Computed values

Ba3ZrTi2O9 (Amm2), neutral Ba vacancy (site 1 of 2), 30-atom cell, from the pure elements | DFT (PBEsol) | defect formation energy: 9.00 eV
PbSnBr$_2$I$_2$ (R3m, rhombohedral), neutral V$_\text{I}$ defect (next to 3 Sn), 24-atom supercell, referenced to the pure elements | DFT (PBE) (remark: doubtful: it includes the strain energy of another functional's geometry) | defect formation energy: 2.11 eV